Simulation summary

| crystal | symmetry | case | method | remark | result |
|---|---|---|---|---|---|
| tetragonal Ca₂PtN₂ | I4/mmm, no. 139 | - | DFT-PBEsol | without LO-TO splitting | top zone-centre optical mode 754 1/cm |
| cubic Rb₂AgRhF₆ | Fm3̄m, no. 225 | - | BLYP | - | calculated direct band gap 1.275 eV |
| hexagonal AgAuAl₂O₄ | P6̄m2, no. 187 | 1/1 superlattice | DFT-PBEsol | - | total (electronic + ionic) dielectric constant 11.8 |
| TaGa2Al | I-4m2 | - | SevenNet-l3i5 (machine-learned potential) | - | elastic stiffness coefficient c44 41.95 GPa; VRH Poisson's ratio 0.374; polycrystalline longitudinal elastic wave velocity vl 4.387 km s⁻¹; shear sound speed (polycrystalline) 1.967 km s⁻¹; θD from the mean sound velocity 262.1 K |
| monoclinic ordered Sn₀.₁₂₅Si₀.₈₇₅ | Cm, no. 8 | - | DFT-PBEsol | - | lowest optical-branch frequency at the BZ center (negative for an imaginary mode) 65.87 1/cm |
| rhombohedral MgZn₂Sn₂Se₅ | R3m, no. 160 | - | DFT-r2SCAN | - | crystallographic density Dx 5.831 g/cc; nearest-neighbor distance averaged over all atoms 2.778 angstrom; a-axis lattice constant 3.963 angstrom; unit-cell parameter c 49.45 angstrom; average distance from the Zn site to its 6 nearest neighbors 2.722 angstrom |
| Mg2Cd2SeTe3 | Amm2 | - | MS2 | doubtful: it includes the strain energy of another functional's geometry | heat of formation -0.73 eV atom⁻¹ |
| CsKPbF6 | P3m1 | - | DFT-r2SCAN | doubtful | harmonic average of the effective mass of holes over crystal directions 5.463 mₑ |
| rhombohedral InGa₅Sb₆ | R3, no. 146 | - | PBEsol+D3 | - | heat of formation -0.11 eV atom⁻¹ |
| tetragonal Rh₅PtAu₂Zn₄ | I4/mmm, no. 139 | - | HISS | - | volume 14.2 Å³/atom |
| HgZnSSe | R3m | -1.5% biaxial strain in the (0001) plane | r2SCANh | - | calculated band-gap energy 0.61 eV |
| GeSi5C2 | R3m | - | DFT-PBEsol | - | volume 14.6 Å³/atom |
| tetragonal Ta₂Pd | I4/mmm, no. 139 | - | DFT-PBEsol | - | heat of formation -0.24 eV atom⁻¹ |
| orthorhombic Mo₂SnP | Pmn2₁, no. 31 | at the lattice parameters of Mo₂AsP | DFT-PBEsol | - | dimensionless electron–phonon coupling λel-ph 0.653; electron mean free path (EMFP) at 300 K 2.997 nm |
| trigonal InGa₅As₆ | P31m, no. 157 | uniaxial [112̄0] strain of +1.5% | GFN1-xTB (tight binding) | - | strain energy 1.313 meV atom⁻¹; applied uniaxial stress (σ > 0 for tension) 1.176 GPa |
| kagome FeGe | - | - | PET-OMat-S (machine-learned potential) | - | lowest optical-branch frequency at the BZ center (negative for an imaginary mode) 138.7 1/cm |
| chalcopyrite CdSnSb₂ | - | - | DFT-PBEsol | - | volume 34.2 Å³/atom |
| monoclinic PS | C2/c, no. 15 | - | rVV10 | without LO-TO splitting | top zone-centre optical mode 436 1/cm |
| cubic CsK₂Sb | Fm3̄m, no. 225 | (001)-plane biaxial strain: -3% | DFT-r2SCAN | - | volume 39.1 Å³/atom |
| orthorhombic TiMo₅CuAg | Pmm2, no. 25 | - | PET-MAD-S 1.6 (machine-learned potential) | - | volume 15.1 Å³/atom |
| tetragonal W₃TiSi₈ | P4/mmm, no. 123 | - | DFT-PBEsol | - | heat of formation -0.48 eV atom⁻¹ |
| rhombohedral ordered Ca₂NBr₀.₅I₀.₅ | R3̄m, no. 166 | - | optB88-vdW | - | harmonic average of the effective mass of holes over crystal directions 0.694 mₑ |
| orthorhombic Cs₂TlCl₃ | Immm, no. 71 | +1.5% biaxial (001) strain at constant perpendicular cell length | DFT-PBEsol | - | strain energy 1.925 meV atom⁻¹; average in-plane normal stress (+ tensile, − compressive) 0.526 GPa |
| orthorhombic Ba₃TaN₃ | Cmcm, no. 63 | - | MACE-MPA-0 (machine-learned potential) | without LO-TO splitting | top zone-centre optical mode 693 1/cm |